Simulation summary

Task: estimate the rev-vdW-DF2 result for zinc blende SnS.
Answer: ΔEf -0.2 eV atom⁻¹
In the lab, SnS (Pnma) shows a formation enthalpy of -100 kJ/mol (298 K).